crystal	space group	method	formation energy [eV atom⁻¹]
Ba2PdSn6	Amm2	r2SCAN meta-GGA	-0.5